We ran DFT (LDA) on (Zn, Nb)-codoped w-GaN with Zn on 33.3% and Nb on 16.7% of cation sites (fully relaxed Ga₂₄Zn₁₆Nb₈N₄₈ supercell, one special quasi-random structure) (remark: not checked against measurements) and found that its a-axis length is 3.228 angstrom and its lattice constant c is 5.153 angstrom.